{"compound": "NbNi2Al8", "space_group": "Immm", "system": "+3% biaxial strain in the (100) plane", "method": "r2SCAN+rVV10", "remark": "doubtful: the average over energy may be far from the value at the Fermi level itself, and can even change the other way", "density of electronic states g(E) within roughly 0.4 eV on either side of the Fermi level [states/eV per atom]": 0.296}